- YClBr2 [No. 12]: optB88-vdW hole conductivity effective mass (directional harmonic mean) 1.248 m_e
- CsRbBr2F12 [R-3m]: HSE06 hybrid DFT (remark: doubtful) hole conductivity effective mass (directional harmonic mean) 7.157 m_e
- Cs2HfBrCl4I [I4mm]: vdW-DF-cx hole conductivity effective mass (directional harmonic mean) 0.956 m_e, energy relative to the composition-weighted average of Cs2HfBr5I and Cs2HfCl5I in their I4mm forms -0.937 meV atom⁻¹
- AlGaPbBr6 [No. 146]: optPBE-vdW hole conductivity effective mass (directional harmonic mean) 1.377 m_e, energy relative to the composition-weighted average of Ga2PbBr6 and Al2PbBr6 in their R3 forms -18.77 meV atom⁻¹